Simulation summary

1. fcc Rh, averaged over orientations, single crystal with fully diffuse surfaces: r2SCAN + spin-orbit coupling + a Boltzmann size-effect model film resistivity ρ at t = 5 nm, T = 295 K 7.98 μΩ-cm, film resistivity ρ at t = 10 nm, T = 295 K 6.37 μΩ-cm, film resistivity ρ at t = 20 nm, T = 295 K 5.54 μΩ-cm, film resistivity ρ at t = 50 nm, T = 295 K 5.07 μΩ-cm